Computed values

DFT-r2SCAN run on Ru1 Ti1 (Pm-3m), vacancy-mediated Ir diffusion, substituting for Ru, as a complex with a vacant Ru site (remark: not checked against measurements) finished: Eb(solute–vacancy), with Eb > 0 for attraction = 0.21 eV
DFT-r2SCAN run on ruthenium monoaluminide (Pm-3m), vacancy-mediated Ca diffusion, substituting for Ru, as a complex with a vacant Ru site (remark: not checked against measurements) finished: Eb(solute–vacancy), with Eb > 0 for attraction = 0.43 eV
DFT-r2SCAN run on Al1 Mo3 (Pm-3n), vacancy-mediated Cd diffusion, substituting for Mo, as a complex with a vacant Mo site (remark: not checked against measurements) finished: Eb(solute–vacancy), with Eb > 0 for attraction = 1.57 eV